Simulation summary

Formula & Space group & Method & Bulk modulus [GPa] \\
\hline
cubic MgCdAl₄S₈ & F-43m & PET-OMAD-S (machine-learned potential) & 82 \\